Simulation summary

ordered YGaAl0.5In0.5N3 in No. 1, P1 ordering, 50% unlike pairs by PET-MAD-S 1.6+D3(BJ) (machine-learned potential) -> energy difference ΔE with respect to the P1 arrangement having 71% dissimilar-atom pairs -3.879 meV per atom